Calculated properties

H$_{3}$PO$_{4}$-induced splitting of the Si–N bond in a water-solvated silicon nitride cluster (Si(NH$_{2}$)(OH)$_{2}$-NHSiH$_{3}$), 3 further explicit waters, etchant at 1 mol/L, associative path by r2SCAN-D4/SMD//B3LYP-D4 (remark: this method missed its lab check) => Gibbs energy of the product complex relative to the separated reactants (25 °C) -39.7 kJ/mol
the aqueous cleavage of the Sb-O bond of Sb(OH)2-OSb(OH)2 (a cluster model of the native oxide of a III-V compound of Sb) by water, 3 further explicit waters, in pure water, associative path by PBE0-D3(BJ)/SMD//B3LYP-D4 (remark: this method missed its lab check) => Gibbs energy of the product complex relative to the separated reactants (25 °C) 12.5 kJ/mol